1. tetragonal Ga2MgTe4 (I422, tetragonal): r²SCAN+D3(BJ) calculated bandgap 0.2 eV
2. CaAgZnSi2 (C2): hybrid DFT (HSE06) calculated bandgap 0.0 eV